With r²SCAN+rVV10, we obtain for the etch step (*O)3Si(OH) + HF(g) + H2O(g) → (*O)2SiF(OH) + *OH + H2O(g) (HF breaking the Si-O back bond, with H2O as the proton's relay) on a-SiO2 with 2.1 OSiMe3/nm² and 2.1 OH/nm² (Si site, reactant r(Si-O) = 1.60, 1.61, 1.62, 1.65 Å, rupture of the 1.61 Å bond, A_cell = 1.45 nm²) (remark: this method missed its lab check on barriers; a better way to the gas may need less; a higher saddle may lie on the way; a lower path may exist; one patch of a glass that a learned potential made; one site of one small amorphous model) an overall activation barrier including desorption (largest uphill energy difference from any state to a later one) of 1.91 eV.